[DFT (LDA)] Sc3Co6CdIn2 in C2/m: density of electronic states g(E) within roughly 0.4 eV on either side of the Fermi level = 0.918 states/eV per atom
[DFT-PBEsol] tetragonal TaCo₂Ru in P4/mmm, no. 123: density of electronic states g(E) within roughly 0.4 eV on either side of the Fermi level = 1.061 states/eV per atom, highest Gamma-point phonon wavenumber of the calculated cell = 270.7 1/cm, mixing enthalpy with respect to Pm-3m TaCo₃ and Pm-3m TaRu₃ = 10.41 meV atom⁻¹
[rev-vdW-DF2] trigonal HgBiAs in P3m1, no. 156: density of electronic states g(E) within roughly 0.4 eV on either side of the Fermi level = 0.260 states/eV per atom
[DFT-PBEsol] trigonal Ni₂Li in P-3m1, no. 164: density of electronic states g(E) within roughly 0.4 eV on either side of the Fermi level = 1.237 states/eV per atom, spin polarisation in the vicinity of the Fermi level = -43.22 %, highest Gamma-point phonon wavenumber of the calculated cell = 577.9 1/cm, highest spin moment of any atom = 0.405 Bohr magnetons
[DFT-PBEsol] cubic Ge₃P₄ in Fd-3m, no. 227: density of electronic states g(E) within roughly 0.4 eV on either side of the Fermi level = 0.485 states/eV per atom
[r²SCAN-L] Y6C2NO3 in C2/m: density of electronic states g(E) within roughly 0.4 eV on either side of the Fermi level = 0.141 states/eV per atom
[DFT-HSE06] orthorhombic LaAgCuZn₃ in Amm2, no. 38: density of electronic states g(E) within roughly 0.4 eV on either side of the Fermi level = 0.410 states/eV per atom
[r²SCAN+SOC] ScTiSi in P4/nmm: density of electronic states g(E) within roughly 0.4 eV on either side of the Fermi level = 0.805 states/eV per atom
[DFT-PBEsol] monoclinic Cu₄SnPbSe₆ in Cm, no. 8: density of electronic states g(E) within roughly 0.4 eV on either side of the Fermi level = 0.390 states/eV per atom, G_Hill = 18.97 GPa, polycrystalline Young's modulus (Hill) = 51.72 GPa, Poisson's ratio (Voigt–Reuss–Hill average) = 0.363, longitudinal acoustic velocity (polycrystalline average) = 3.751 km s⁻¹, polycrystalline transverse sound velocity = 1.740 km s⁻¹
[HISS] orthorhombic IrRuO₄ in Cmmm, no. 65, 1 + 1 superlattice: density of electronic states g(E) within roughly 0.4 eV on either side of the Fermi level = 0.277 states/eV per atom
[DFT-HSE06] monoclinic Pt₄Al₃Ge in Pm, no. 6 (remark: doubtful: it relaxed to a cell whose proportions differ from the given one's by over 8%): density of electronic states g(E) within roughly 0.4 eV on either side of the Fermi level = 0.249 states/eV per atom, highest Gamma-point phonon wavenumber of the calculated cell = 361.6 1/cm, mixing enthalpy with respect to Pnma PtGe and Pnma PtAl = -9.555 meV atom⁻¹
[DFT-PBEsol] Zr3PdPt2Zn3In3 in Imm2, at 10 GPa: density of electronic states g(E) within roughly 0.4 eV on either side of the Fermi level = 0.354 states/eV per atom